First-principles data

Formula & System & Method & IP [eV] \\
\hline
SnCdSeTe & sheet & r2SCAN & 4.67 \\